Calculated properties

When the fcc Al(111) / 4 atomic planes of hcp Ru(0001) / fcc Al(111) junction (listed from the bottom up, strained by up to 3%, close-packed rows parallel, the two leads aligned) is calculated with r2SCAN meta-GGA (remark: an idealized interface), the Bader charge per area on the lower Al (positive = electron loss) is 16.5 e/nm², the net charge per unit area of the Ru from Bader analysis is -32.9 e/nm² and the Bader charge transfer per unit area, top Al (positive when this Al donates electrons) is 16.5 e/nm².

We ran r2SCAN meta-GGA on the interface between fcc Al(111) and CsCl-type RuAl(110) (stack given from the bottom up, 13/7 in-plane cell matching, maximum strain 1.2%, parallel close-packed rows) (remark: an idealized interface) and found that its Bader charge per area on the lower Al (positive = electron loss) is 10.6 e/nm² and its Bader net charge per unit area, upper RuAl is -10.6 e/nm².